First-principles data

Crystal & Symmetry & Case & Functional & Remark & Result \\
\hline
gaseous [LaEt3]2 & - & - & PBE0-D3(BJ) & - & r_min(La–C), centre to ligand 2.495 angstrom; longest La-C bond length, centre to ligand 2.731 angstrom; q_IAO of the central La 1.00 e; q_Bader(La), central atom 1.82 e; M···M distance (M = central atom) 2.861 angstrom \\
wet chemical oxidation of the Ge-Si bond in SiGe (cluster model Ge(SiH3)3-SiH3) by HO2⁻ in water & - & 3 further explicit waters, etchant at 1 mol/L, multistep oxidation & PBE0-D3(BJ)/SMD//B3LYP-D4 & this method missed its lab check; the vibrations don't confirm a saddle & G_rel of the 1st TS (forming Si–O bond, 25 °C, zero at separated reactants) 37.6 kJ mol⁻¹ \\
clean (100)-oriented TiN surface & - & bis(ethylcyclopentadienyl)ruthenium adsorbed on a full inhibitor layer of butyltrihydroxysilane (bound by Si(nBu)(OH)3 → SiC4H11O3* + ½ H2; 5.6 per nm²), less one molecule per cell,, 1.78 nm² cell, gas at 10 Pa & transition-state theory on r2SCAN+rVV10 & not checked against measurements; with estimated vibrations & log10 of the equilibrium fractional coverage of the molecular (non-dissociated) precursor state at 250 °C, ignoring its reactions -8.9 \\
amorphous multicomponent oxide with In, Ga and Zn cations in a mole ratio of 2:1:1 & - & In atom (neighbours O at 2.09, 2.16, 2.17, 2.17, 2.19 and 2.59 Å; nearest metal Ga at 3.00 Å; 4.67 Å from the defect) at an O vacancy (charge +1; the missing O was bonded to 1 In, 1 Ga and 1 Zn; nearest metals Ga at 1.8 Å, In at 2.3 Å, Zn at 2.6 Å, Ga at 3.4 Å and Zn at 3.5 Å) & r2SCAN & not checked against measurements; a learned potential made the glass; it may ionize in a larger cell; this method's Ga and In couplings were 30 to 70% too small in two measured radicals; the isotropic part lacks core polarization; this form is never the stable one in HSE06 & ¹¹⁵In Fermi contact hyperfine coupling 78.0 MHz; principal ¹¹⁵In hyperfine coupling constant of least magnitude 76.9 MHz; intermediate-magnitude principal value of the ¹¹⁵In hyperfine tensor 77.0 MHz; largest-magnitude principal value of the ¹¹⁵In hyperfine tensor 80.2 MHz \\
C dangling bond (backed by three Si, a C adatom over a second-layer C) near the interface of SiO2 on the polar faces of 4H-SiC & - & 0.4 Å into the amorphous SiO2 from interface 1, the Si face, (0001), of 4H-SiC against SiO2 & HSE06 & one site in one model; this method missed its lab check; includes rebonding & E_vert(0 → +1) − EV in 4H-SiC 0.63 eV; relaxation energy after the vertical transition from charge 0 to +1 1.86 eV; configuration-coordinate difference ΔQ between the +1 and 0 charge states 2.3 amu^½ Å \\
ZnInGaO4 & R3m & Ag on Ga's site & r2SCAN & - & r_min(Ag–O), charge state q = 0 1.98 angstrom; off-centre displacement of the Ag atom at charge 0 0.02 angstrom; r_min(Ag–O), charge state q = -1 2.09 angstrom; off-centre displacement of the Ag atom at charge -1 0.04 angstrom \\
reaction GaH(AsH3)(g) + e⁻ → Ga(AsH3)(g) + H⁻(g) & - & - & CCSD(T)//ωB97X-D3(BJ) & not checked against measurements & 0 K thermochemical limit for the reaction 2.12 eV \\
Al & Fm-3m & Ru-Ru pair (Ru on Al's site), 108-site supercell, 4.83 Å apart, on lattice sites 4.88 Å apart, sharing 2 host neighbours & RPBE on rescaled r2SCAN geometries & the same calculation in r2SCAN missed its lab check on indium's pairs in Cu and Ag; takes r2SCAN's k-mesh correction, which is too large for this functional; the interaction reaches far, so further shells and periodic images may matter; may not be converged with the k-mesh & binding energy (positive for attraction) 0.203 eV \\
Cu & Fm-3m & Mn-C pair (Mn on Cu's site and interstitial C), 108-site supercell, 4.05 Å apart, sharing 1 host neighbour, C beside 6 Cu & RPBE on rescaled r2SCAN geometries & not checked against measurements & binding energy (positive for attraction) 0.013 eV \\
surface reaction CH3N(CH)CH2_ads → CH3N(C)CH2_ads + H_ads on single-crystal Ir(111) & - & - & optB88-vdW//rev-vdW-DF2 & the same calculation in rev-vdW-DF2 missed its lab check & forward activation barrier from the adsorbed reactant 0.82 eV \\
Ni(CH3CH(CH3)NCHCHNC(CH3)CH3)(iPr-dad) adsorbed on Al/Ni-terminated NiAl(110) & - & iPr-dad: 1,4-diisopropyl-1,4-diazabutadiene & rev-vdW-DF2 & - & shortest bond from adsorbate Ni to surface Ni 2.39 angstrom; closest Ni(ads)–Al(surf) contact 2.60 angstrom; closest N(ads)–Al(surf) contact 1.96 angstrom; closest N(ads)–Ni(surf) contact 2.17 angstrom; closest C(ads)–Ni(surf) contact 2.05 angstrom; closest C(ads)–Al(surf) contact 2.49 angstrom \\
a free-standing (-101) film of 10 cation layers cut from monoclinic (P21/c) ZrO2 & - & bare & PBEsol on r2SCAN+rVV10 geometries & not checked against measurements & surface formation energy (mean of both faces) 1.3 J/m2; energy above the bulk monoclinic (P21/c) polymorph 295.9 meV per cation; size of the vacuum-level shift from one face to the other 0.00 eV \\
amorphous Si42C10O64 cell representing H-free SiOC with 9 at.% C & - & reaction Si-C + HF → Si-F + H-C of one molecule with one Si-C bond, at one 1.97 Å bond picked for a low transition state, with the attacked Si bonded to 2 O and 2 C, and the leaving C to 4 Si at angles of 84°, 104° and 129° to the bond & r2SCAN+rVV10 & the glass is a bond-switching model & zero-point shift in the energy of the molecular precursor state at the bond (free gas and empty glass as reference) 0.07 eV; ZPE of the transition state minus that of the free gas and the empty glass -0.03 eV; ZPE correction to ΔE_rxn (relative to the separated gas molecule and glass) 0.13 eV \\
amorphous In2O3 & - & In atom (bonded to 5 O; 3.88 Å from the defect) at an O vacancy (charge +2; the missing O was bonded to 4 In; nearest metals In at 2.1 Å, In at 2.2 Å, In at 2.9 Å, In at 3.0 Å and In at 3.9 Å) & r2SCAN & not checked against measurements; a learned potential made the glass; without the cell's charged background, about 0.2 eV higher per unit of positive charge; with the core hole its sign may differ & initial-state indium 1s core-electron binding energy minus its mean value in the film without defects 0.20 eV; In 1s binding energy shift in the initial-state approximation, relative to the same atom without the defect -0.01 eV \\
Li-Sc co-doped wurtzite ZnO with 25% Li and 25% Sc on the cation sites & - & stress-free, one quasi-random Zn24Li12Sc12O48 cell & PBEsol & not checked against measurements & squared thickness-mode coupling factor k_t² 33.0 % \\
H-loss channel forming SbH(NH2)⁻ in DEA to gaseous SbH2(NH2) & - & - & r2SCAN-D4//ωB97X-D3(BJ) & not checked against measurements & 0 K thermochemical limit for the reaction 1.65 eV \\
gas-phase reaction [Li(OH)]2 → 2 Li(OH) & - & - & ωB97M(2)//PBE0-D3(BJ) & not checked against measurements & 298 K dissociation enthalpy 255.4 kJ mol⁻¹ \\
amorphous multicomponent oxide with In, Ga and Zn cations in a mole ratio of 2:2:1 & - & O atom (bonded to 2 In, 1 Ga and 1 Zn at 1.92 to 2.29 Å), defect-free, quenched sample 5 & LAK on r2SCAN geometries & such values missed their lab check; a learned potential made the glass & C_Q(¹⁷O) -2.34 MHz \\
solid Ti(C7H7)(C5H5) (C7H7 has SMILES C1=CC=C[CH-]C=C1) & - & molecular crystal, space group Pnma, 4 formula units per primitive cell, hypothetical packing copied from the Zr analogue & r2SCAN+rVV10//rev-vdW-DF2 & the same calculation in rev-vdW-DF2 missed its lab check on differences between like compounds; melting and decomposition are ignored & log10 of the 25 °C saturation vapor pressure in Pa -3.0; log10 of the 75 °C saturation vapor pressure in Pa -0.4; log10 of the 125 °C saturation vapor pressure in Pa 1.4; log10 of the 175 °C saturation vapor pressure in Pa 2.9; temperature for a sublimation pressure of 1 Torr 420 K \\
model SiOCH: methylated a-SiO2, 2.8 Si-CH3 nm⁻², 1.4 OH nm⁻² & - & reaction O-H* + Ru(PhEt)(Et-chd) → O-Ru(PhEt)(Et-chd·H)* (Ru(PhEt)(Et-chd) = (1-ethyl-1,4-cyclohexadiene)(ethylbenzene)ruthenium), 1.45 nm² cell, gas at 10 Pa & transition-state theory on ωB97M-V//r2SCAN+rVV10 & r2SCAN+rVV10 missed its lab check on sticking probabilities; a lower path may exist; one patch of a glass that a learned potential made; the product can fall back, so it assumes a further step that takes 1 s; the slab may have a lower form; with estimated vibrations & base-10 logarithm of the per-site net rate in s⁻¹ at 150 °C, assuming no competing reactions -10.0; base-10 logarithm of the per-site net rate in s⁻¹ at 250 °C, assuming no competing reactions -11.1; base-10 logarithm of the per-site net rate in s⁻¹ at 350 °C, assuming no competing reactions -12.0; base-10 logarithm of the per-site net rate in s⁻¹ at 450 °C, assuming no competing reactions -12.5 \\
CH2CHCHCH on Si-terminated hexagonal MoSi2(10-11) & - & - & rev-vdW-DF2 & this method missed its lab check & formation energy relative to CH4(g) and H2(g) 3.43 eV \\
gas-phase reaction Cu2(Me-amd)2 → 2 Cu(Me-amd) & - & Me-amd: N,N'-dimethylacetamidinate & r2SCAN+rVV10//PBE0-D3(BJ) & not checked against measurements & Δ_dissH(298 K) 467.4 kJ mol⁻¹ \\
4H-SiC & P63mc & Co on C's site, 4H polytype, quasi-cubic (k) C site, charge -1, Co relaxed off the site, like an interstitial beside a vacancy, no free-carrier scattering, 1e20 defects/cm³ & HSE06 (partly with r2SCAN force constants) + T-matrix and Boltzmann transport & the same calculation in r2SCAN missed its lab check on dopants that give free carriers; from a small supercell, whose images affect the defect strongly & average inverse relaxation time for phonon-defect scattering at 2 THz (mass term only) 0.22 ns⁻¹; average inverse relaxation time for phonon-defect scattering at 3 THz (mass term only) 1.3 ns⁻¹; average inverse relaxation time for phonon-defect scattering at 4 THz (mass term only) 5.6 ns⁻¹; average inverse relaxation time for phonon-defect scattering at 6 THz (mass term only) 77 ns⁻¹; average inverse relaxation time for phonon-defect scattering at 8 THz (mass term only) 120 ns⁻¹; average inverse relaxation time for phonon-defect scattering at 12 THz (mass term only) 52 ns⁻¹ \\
bare (0001)-oriented cobalt surface & - & surface Co atom (bonded to 9 Co, and to 2 Si of the adsorbate; 0.1 Å above the adsorbate-free surface's top heavy atom) beside reacted Si2Cl6 (split into Cl3Si2 (on Co) and 3 × Cl (on Co)), coverage 1.19 per nm² & RPBE ΔSCF on r2SCAN+rVV10 geometries & its lab check passed, but had no case like this; its calibration, in a metal, may not carry over; other products may be lower; about the mean of a spin-split line & binding energy of the Co 2p3/2 photoemission line (zero at the Fermi level, calibrated using one measured line) 778.32 eV \\
wurtzite Al0.75Sc0.25N with Mg on 2.08% of the cation sites and O on 2.08% of the anion sites & - & stress-free, one quasi-random Al35Sc12MgN47O cell & HSE06 & this method missed its lab check & calculated band-gap energy (counting any defect levels) 4.7 eV \\
free-standing HfO2 slab (parent phase: antipolar orthorhombic Pbca, orientation: (100), cation layers: 2) & - & indexed on a 10.0 × 5.2 × 5.0 Å cell, bare & HSE06 on r2SCAN+rVV10 geometries & not checked against measurements; the k-mesh can miss a band edge & ionisation energy I (mean of top and bottom faces) 8.25 eV; electron affinity averaged over both surfaces 2.85 eV; calculated band-gap energy (counting any surface states) 5.4 eV \\
one Ta atom on a perfect, vacancy-free 1H-MoS2 ML sheet (freestanding) & - & - & r2SCAN+rVV10 & this method missed its lab check & saddle-point energy for permeation relative to the free atom -1.24 eV; transition-state energy for passing through the sheet, relative to bulk Ta 7.07 eV \\
the gas-phase dissociation HfMeCl3⁺ → HfMeCl2 + Cl⁺ & - & - & ωB97M-V//ωB97X-D3(BJ) & not checked against measurements & ΔE_diss(0 K) 8.59 eV \\
As2Se3 & C2/m & Cl on Se's site, on the 4i site with 3 As neighbours at a mean 2.62 Å & DD-RSH-CAM & - & r_min(Cl–As), charge state q = +1 2.36 angstrom; off-centre displacement of the Cl atom at charge +1 0.17 angstrom; r_min(Cl–As), charge state q = -1 2.32 angstrom; off-centre displacement of the Cl atom at charge -1 0.53 angstrom \\
InP (F-43m) with Cd on 3.7% of the In sites (7.3×10²⁰ cm⁻³) & - & periodic array of neutral dopants, at the undoped r2SCAN+rVV10 lattice, no spin-orbit coupling & HSE06 on r2SCAN geometries & not checked against measurements & EV − EF (undoped host with the same number of holes in jellium) 0.211 eV \\
bare (0001)-oriented ruthenium surface & - & As atom (bonded to 3 Ru of the surface) of reacted AsH3 (split into As (on Ru) and 3 × H (on Ru)), coverage 0.99 per nm² & PBEsol ΔSCF on r2SCAN+rVV10 geometries & not checked against measurements; other products may be lower & arsenic 3d5/2 core-electron binding energy shift (ΔCEBE) from As bonded to 3 H in gaseous AsH3, after addition of the work function of the surface without adsorbate -3.37 eV \\
gas-phase reaction CH2F2 → CHF + HF & - & - & RPBE//PBE0-D3(BJ) & the same calculation in ωB97M-V missed its lab check on main-group barriers; the saddle lies below the separated products & ΔH‡ at 298 K for one step 286.2 kJ mol⁻¹ \\